According to r2SCAN+rVV10, Y3Rh2Si3 (space group Cmcm) has a spin polarization of the current (negative for minority spin) of 0.0 %, an rms group velocity of electrons at the Fermi energy of 2.82 10⁵ m/s, a smallest principal value of the plasma frequency tensor of 1.88 eV, a ρ × λ of 28.1 10⁻¹⁶ Ω m², a ρ0λ along the optimal transport axis of 19.7 10⁻¹⁶ Ω m² and a resistivity–mean free path product along the least favorable axis of 39.0 10⁻¹⁶ Ω m².

According to r²SCAN, Sc7Zr10Ru3 (space group P1) has a spin polarization of the current (negative for minority spin) of 0.0 %, a smallest principal value of the plasma frequency tensor of 1.23 eV, a maximum directional plasma frequency ωp,max of 1.41 eV, a ρ × λ of 36.0 10⁻¹⁶ Ω m², a ρ0λ along the optimal transport axis of 32.4 10⁻¹⁶ Ω m² and a resistivity–mean free path product along the least favorable axis of 39.3 10⁻¹⁶ Ω m².